Simulation summary

monoclinic La2In2Zn2TeSe5 [Pm] | AM05 (remark: doubtful: it includes the strain energy of another functional's geometry) | E_form -1.00 eV per atom
orthorhombic LaIrIn2 [Cmcm], (0 0 1)-oriented surface, film 16.3 angstroms in thickness | r2SCAN-L | electron work function 3.86 eV
monoclinic Y3In3Se5S [Cm] | DFT-r2SCAN | E_form -1.52 eV per atom
wolframite-type MgWO4 [P2/c], substitutional Sc on the W site, 1 in every 4 substituted | PBEsol+SOC (remark: doubtful: the moment doesn't fit the electron count, so bands are partly filled on this k-mesh) | net spin magnetic moment per cell 2.097 μ_B | highest spin magnetic moment among all atomic sites 0.586 μ_B | magnitude of the largest atomic orbital magnetic moment 0.005 μ_B